Computed values

trigonal O9 Sc4 Sr3 (P312, trigonal) by a learned potential, on a structure that the potential relaxed and DFT didn't => mean atomic volume of the structure optimised with a machine-learned potential and not with DFT 13.80 A^3/atom, MLIP formation energy (MLIP-relaxed structure, no DFT relaxation) -3.548 eV per atom, energy relative to competing phases from a machine-learning potential, on a geometry optimized with the potential but not with DFT 128 meV per atom